{"formula": "As dangling bond (back-bonds to one As, one Ga and one In) near Al2O3 on In0.5Ga0.5As(001) with an As-terminated surface", "case": "1.4 Å into the In0.5Ga0.5As from interface 2, the lower As-terminated (001) face of In0.5Ga0.5As against Al2O3, total charge 0, reaction: As-H → H in one of that atom's back bonds", "xc": "r²SCAN", "remark": "one path at one site in one model; the bonds that change differ from those named; the reactants have a lower arrangement; only H's modes are counted; not checked against measurements", "zero-point energy correction to the forward activation energy, with hydrogen [eV]": -0.074, "change in forward barrier height due to zero-point energy, deuterated [eV]": -0.052, "zero-point shift of the backward barrier, protium [eV]": -0.076, "ZPVE correction to the reverse reaction barrier with D [eV]": -0.054, "zero-point vibrational energy (ZPVE) correction to the energy of reaction, with H [eV]": 0.002, "zero-point energy correction to the reaction energy, with deuterium [eV]": 0.001}